Calculated properties

1. Mg6Pd2AlGa (Pmm2): DFT-r2SCAN (remark: doubtful: the cell and its end members may not have kept one structure) mixing energy relative to Mg3PdGa and Mg3PdAl in the Pmmn structure 1.286 meV atom⁻¹